r2SCAN meta-GGA gives Ta<sub>2</sub>MnB<sub>2</sub> in P4/mbm a heat of formation of -0.70 eV atom⁻¹.